Task: estimate the DFT-PBE result for Nb4N5 [I4/m].
Answer: E_form -1.09 eV/atom

Task: estimate the DFT-PBEsol result for the (010) FeNiB₂ surface [Amm2] (film 8.6 angstroms in thickness).
Answer: γ_surf 3.30 J/m2

Task: estimate the PBE+D3(BJ) result for a neutral Te vacancy (V_Te) in trigonal tellurium (pure-element reservoirs, 27-atom supercell) (remark: doubtful).
Answer: defect formation enthalpy ΔHf 0.81 eV
As measured, Te (P3121) has a vacancy formation energy of 0.8 eV (single crystal, approximate, from quenched-in acceptor concentration attributed to vacancies, quenching).

Q: What does DFT-PBEsol give for the (112̄0) GaAlNP surface [P3m1] (film 7.0 angstroms in thickness)?
A: The calculated smallest valence-to-conduction band gap at the same k-point is 1.081 eV.

Q: What does PET-MAD-S 1.6+D3(BJ) (machine-learned potential) give for YSc₂InN₄ [I4̄m2]?
A: The average volume per atom is 12.4 A^3/atom.

Q: What does WC give for the (112̄0) 2H delafossite copper aluminum dioxide surface (film 4.3 angstroms in thickness)?
A: The electron affinity (EA) is 3.45 eV.

Task: estimate the DFT-r2SCAN result for the (100) LiSc surface [P4/nmm] (film 9.6 angstroms in thickness).
Answer: D(E) averaged from about 0.2 eV below to about 0.2 eV above EF 1.174 states/eV per atom

Task: estimate the DFT-PBEsol result for a neutral O interstitial in HfSiO4 [Pmn21] (48-atom cell).
Answer: greatest distance moved by any host atom 0.794 Å

Task: estimate the DFT (LDA) result for LaYRh₆B₂ [P4/mmm] (remark: doubtful).
Answer: D(E) averaged from about 0.4 eV below to about 0.4 eV above EF 0.534 states/eV per atom

Q: What does PET-MAD-S 1.6 (machine-learned potential) give for the (001) surface of CoSbS [Pbca] (17.3 Å film)?
A: The γ_surf is 0.91 J/m2.

Task: estimate the DFT-HSE06 result for the (110) B1 barium monosulfide surface (film 6.8 angstroms in thickness).
Answer: electron affinity (EA) 2.01 eV
In the lab, BaS (cubic, Fm-3m) shows an electron affinity of 0.84 eV (800 K).

Task: estimate the revTPSS result for a Bi-on-Te substitution (Bi_Te) (next to 3 Cd and 1 Mg) in MgCdTe₂ [P3m1] (substituted fraction x = 1/18) (remark: doubtful: the moment doesn't fit the electron count, so bands are partly filled on this k-mesh).
Answer: calculated max. energy gap near EF 1.091 eV and calculated E_LUMO − E_HOMO 0.000 eV

Task: estimate the DFT-PBEsol result for Al7InGa2As4Sb6 [Pm].
Answer: hole effective mass mh* harmonically averaged over directions 0.141 mₑ and enthalpy of mixing ΔH_mix from the Cm end members In₄GaAs₂Sb₃ and Al₄GaAs₂Sb₃ 3.382 meV per atom

Task: estimate the DFT-PBEsol result for Li₄Cu₃AgS₄ [I4̄2m].
Answer: E_form -0.72 eV/atom

Task: estimate the DFT-PBEsol result for an O-on-C substitution (O_C) in hexagonal tungsten monocarbide [P6̄m2] ((0001)-oriented, in-plane biaxial strain of -1.5%, 1 of 18 sites doped).
Answer: a-axis lattice constant 2.858 Å, lattice parameter c 2.848 Å, average bond length at the dopant site (6 nearest neighbors) 2.206 Å and per-atom volume change ΔV/V0 0.028 %

Q: What does DFT-r2SCAN give for an Au-on-Ni substitution (Au_Ni) in CoNiSi₄ [P4/mmm] (substituted fraction x = 1/4)?
A: The D(E) averaged from about 0.4 eV below to about 0.4 eV above EF is 0.159 states/eV per atom.